| Compound | System | Functional | Remark | ⁶⁷Zn quadrupole coupling constant (C_Q) [MHz] |
|---|---|---|---|---|
| reduced-density amorphous InGaZnO4 (ρ = 5.53 g cm⁻³) | Zn atom (bonded to 4 O; 3.62 Å from the defect) at an O vacancy (charge 0; the missing O was bonded to 1 In, 1 Ga and 2 Zn; nearest metals In at 1.9 Å, Zn at 2.0 Å, Zn at 2.2 Å, Ga at 2.3 Å and Zn at 3.6 Å) | LAK on r2SCAN geometries | such values missed their lab check; a learned potential made the glass | 21.7 |